Within r2SCAN meta-GGA, NbWSi4 (Cmmm) is found to have a density of states N(E) averaged over approximately E_F ± 0.2 eV of 0.243 states/eV per atom.
Within PBE+SOC, W (Im-3m) is found to have a density of states N(E) averaged over approximately E_F ± 0.2 eV of 0.431 states/eV per atom and an avg. Fermi velocity v_F of 7.721 10⁵ m/s.
Within LAK, tetragonal NbRu (under 3 GPa) is found to have a density of states N(E) averaged over approximately E_F ± 0.2 eV of 1.114 states/eV per atom and an avg. Fermi velocity v_F of 4.609 10⁵ m/s.
ZnAl2GeO6 (P-6m2) (under 3 GPa) was studied in rev-vdW-DF2, where its density of states N(E) averaged over approximately E_F ± 0.2 eV equals 0.085 states/eV per atom.
Hf2NbN3 (Immm) was studied in vdW-DF-cx, where its density of states N(E) averaged over approximately E_F ± 0.2 eV equals 0.308 states/eV per atom.
ZrN (zirconium nitride) (P6_3/mmc) (+3% biaxial strain in (0001), no Poisson relaxation) was studied in optB88-vdW, where its density of states N(E) averaged over approximately E_F ± 0.2 eV equals 0.260 states/eV per atom.
Within DFT (PBE), AuAg2Bi2 (Cmce) is found to have a density of states N(E) averaged over approximately E_F ± 0.2 eV of 0.432 states/eV per atom.
TiNbO4 (I-4m2) (+1.6% [110] uniaxial strain) was studied in DFT (PBEsol), where its density of states N(E) averaged over approximately E_F ± 0.2 eV equals 0.627 states/eV per atom, its spin polarization around the Fermi energy equals 48.08 %, its largest atomic spin magnetic moment equals 0.336 μ_B, its E_strain equals 1.252 meV atom⁻¹ and its longitudinal stress in uniaxial tension (+) or compression (−) equals 2.132 GPa.
Within r2SCAN meta-GGA, PtIrSi2 (Pmn2_1) (+2% biaxial strain in (001), no Poisson relaxation) is found to have a density of states N(E) averaged over approximately E_F ± 0.2 eV of 0.126 states/eV per atom.
AuNi3Ag2Sn2 (Pmm2) was studied in r2SCAN meta-GGA, where its density of states N(E) averaged over approximately E_F ± 0.2 eV equals 0.513 states/eV per atom.
Within optB88-vdW, MoTiTe4 (P-3m1) is found to have a density of states N(E) averaged over approximately E_F ± 0.2 eV of 0.507 states/eV per atom.
Within DFT (PBE), Pd2SeTe (P-6m2) (+2% biaxial strain in (0001), no Poisson relaxation) is found to have a density of states N(E) averaged over approximately E_F ± 0.2 eV of 0.585 states/eV per atom, an E_strain of 11.21 meV atom⁻¹ and a ⟨σ_∥⟩ (tension positive) of 4.175 GPa.
Cd5S4Se (I4/mmm) was studied in DFT (PBE) (remark: doubtful), where its density of states N(E) averaged over approximately E_F ± 0.2 eV equals 0.051 states/eV per atom.
Within DFT (PBEsol), Ba2RuTaO6 (Fm-3m) (+2% [001] uniaxial strain) is found to have a density of states N(E) averaged over approximately E_F ± 0.2 eV of 0.353 states/eV per atom, a spin polarization around the Fermi energy of -75.86 %, a largest atomic spin magnetic moment of 0.736 μ_B, an E_strain of 4.184 meV atom⁻¹ and a longitudinal stress in uniaxial tension (+) or compression (−) of 5.416 GPa.
RhCu2Al6 (C2/m) was studied in rSCAN, where its density of states N(E) averaged over approximately E_F ± 0.2 eV equals 0.267 states/eV per atom.
SnWS2Se2 (P3m1) was studied in r2SCAN meta-GGA, where its density of states N(E) averaged over approximately E_F ± 0.2 eV equals 0.241 states/eV per atom.
Within DFT (PBEsol), NiSi (nickel monosilicide) (P6_3/mmc) (starting from the NiAs-type structure) is found to have a density of states N(E) averaged over approximately E_F ± 0.2 eV of 0.419 states/eV per atom, an avg. Fermi velocity v_F of 7.254 10⁵ m/s and a relative total energy (P213 phase taken as zero) of 17.16 meV atom⁻¹.
Within DFT (PBEsol), Nb2Se5 (P2/m) (at 2 GPa) is found to have a density of states N(E) averaged over approximately E_F ± 0.2 eV of 0.610 states/eV per atom and a relative enthalpy ΔH vs. the I4/mmm polymorph of -289.4 meV atom⁻¹.
Pb2BiSbS6 (C2/m) was studied in DFT-LDA (remark: doubtful), where its density of states N(E) averaged over approximately E_F ± 0.2 eV equals 0.249 states/eV per atom.
Within DFT (PBE), Mg2Pb (magnesium plumbide) (Fm-3m) ((001) biaxial strain, ε = -0.75%) (remark: doubtful: the k-mesh, or the interpolation on it, may be too coarse) is found to have a density of states N(E) averaged over approximately E_F ± 0.2 eV of 0.110 states/eV per atom.
NiCdPb8 (C222) was studied in r2SCAN meta-GGA, where its density of states N(E) averaged over approximately E_F ± 0.2 eV equals 0.501 states/eV per atom.
Within rev-vdW-DF2, ZrTaTe4 (P-3m1) (+1.5% [11-20] uniaxial strain) is found to have a density of states N(E) averaged over approximately E_F ± 0.2 eV of 0.574 states/eV per atom.
Ru4Co3 (R-3m) was studied in DFT (PBEsol), where its density of states N(E) averaged over approximately E_F ± 0.2 eV equals 1.388 states/eV per atom, its spin polarization around the Fermi energy equals -2.65 % and its largest atomic spin magnetic moment equals 0.918 μ_B.
LaAgAu (P-6m2) was studied in DFT (PBE), where its density of states N(E) averaged over approximately E_F ± 0.2 eV equals 0.814 states/eV per atom and its avg. Fermi velocity v_F equals 4.389 10⁵ m/s.
Within RPBE, NaRhPtBi (F-43m) is found to have a density of states N(E) averaged over approximately E_F ± 0.2 eV of 0.873 states/eV per atom and an avg. Fermi velocity v_F of 2.720 10⁵ m/s.
Within DFT-LDA, B1 niobium carbide ((001) biaxial strain, ε = +1.6%) is found to have a density of states N(E) averaged over approximately E_F ± 0.2 eV of 0.365 states/eV per atom, an avg. Fermi velocity v_F of 8.102 10⁵ m/s, an E_strain of 12.49 meV atom⁻¹ and a ⟨σ_∥⟩ (tension positive) of 12.27 GPa.
Within DFT (PBEsol), Cr2O3S3 (C2/m) (in the Mo2O3S3 lattice) (remark: doubtful: the average over energy may be far from the value at the Fermi level itself, and can even change the other way) is found to have a density of states N(E) averaged over approximately E_F ± 0.2 eV of 0.582 states/eV per atom.
Mn2MgB2 (Cmmm) was studied in DFT-LDA, where its density of states N(E) averaged over approximately E_F ± 0.2 eV equals 0.652 states/eV per atom.
Within DFT (PBE), Sc2GaAl (Cmmm) is found to have a density of states N(E) averaged over approximately E_F ± 0.2 eV of 0.594 states/eV per atom and an avg. Fermi velocity v_F of 3.137 10⁵ m/s.
CuGaSeTe (P4/mmm) was studied in DFT-LDA, where its density of states N(E) averaged over approximately E_F ± 0.2 eV equals 0.453 states/eV per atom and its avg. Fermi velocity v_F equals 7.103 10⁵ m/s.
Ti2SiSn (Pmmm) (in the Ti2SiGe lattice) was studied in WC, where its density of states N(E) averaged over approximately E_F ± 0.2 eV equals 0.599 states/eV per atom.
Within DFT (PBEsol), MnFe3 (Pmm2) is found to have a density of states N(E) averaged over approximately E_F ± 0.2 eV of 1.103 states/eV per atom, an avg. Fermi velocity v_F of 3.078 10⁵ m/s, an isotropic shear modulus μ (Hill approximation) of 201.4 GPa, an aggregate Young's modulus Y (VRH) of 500.4 GPa, a polycrystalline Poisson's ratio ν (Hill average) of 0.242 and a longitudinal acoustic velocity (polycrystalline average) of 7.973 km s⁻¹.